First-principles data

* Ag8S (space group Immm): AM05 density of states within about 0.2 eV of the Fermi level 0.186 states/eV per atom